ScNbGe in I4/mmm was studied in r²SCAN, where its volume equals 18.9 Å³/atom.
Within PET-OMat-S (machine-learned potential), AgHgSCl in Pmma is found to have a volume of 27.2 Å³/atom.
Ir2ZnGa in Cmmm was studied in r²SCAN, where its volume equals 13.6 Å³/atom.
HfAu4 in Fmmm was studied in LDA, where its volume equals 17.3 Å³/atom.
Within rev-vdW-DF2, Sn2ReWS6Se2 in Cm is found to have a volume of 21.3 Å³/atom.
SrMg2O3 in Immm was studied in r²SCAN, where its volume equals 12.2 Å³/atom.
LaZn2Ga in Pmma was studied in PBEsol, where its volume equals 19.8 Å³/atom.
Within r²SCAN+D3(BJ), Pd2GeO6 in C2/m is found to have a volume of 11.3 Å³/atom.
Within r²SCAN+D3(BJ), TiPdSi in Pnma is found to have a volume of 14.4 Å³/atom.
Within r²SCAN, Sr3Ir2Ga4 in C2/m is found to have a volume of 23.7 Å³/atom.
Hg2Zn3Se4Te in Imm2 was studied in r²SCAN, where its volume equals 26.4 Å³/atom.
Within r²SCAN, Mn10B4GaGe in I422 is found to have a volume of 10.8 Å³/atom.
Within r²SCAN+D3(BJ)-ATM, Y4BiP3S4 in I-42m is found to have a volume of 20.6 Å³/atom.
Within PET-OMAD-S (machine-learned potential), MoW3Pt4 in Fmm2 is found to have a volume of 15.0 Å³/atom.
Hf2TiMoSi2 in P21/m was studied in PBEsol, where its volume equals 16.5 Å³/atom.
Within r²SCAN+rVV10, HfTiTa2Se8 in P-1 is found to have a volume of 22.9 Å³/atom.
MnFeB2 in Amm2 was studied in r²SCAN, where its volume equals 8.3 Å³/atom.
Nb2TaMo3W3 in Cm was studied in r²SCAN, where its volume equals 16.4 Å³/atom.
Within PET-OMat-S (machine-learned potential), Sr2PtIn6 in P-3m1 is found to have a volume of 26.9 Å³/atom.
YPt2GaGe in P4/nmm was studied in SevenNet-l3i5 (machine-learned potential) (remark: doubtful: it relaxed to a cell whose proportions differ from the given one's by over 8%), where its volume equals 18.6 Å³/atom.
Ti4Sb4TeSe3 in C2 was studied in PET-MAD-S 1.6 (machine-learned potential), where its volume equals 21.9 Å³/atom.
CuBiO2 in C2/m was studied in HSE06, where its volume equals 17.7 Å³/atom.
Within PBEsol+D3(BJ), Ga2TeSe4 in I4/m is found to have a volume of 23.9 Å³/atom.
Within MACE-MPA-0 (machine-learned potential), LaYO2Te in I4mm is found to have a volume of 20.8 Å³/atom.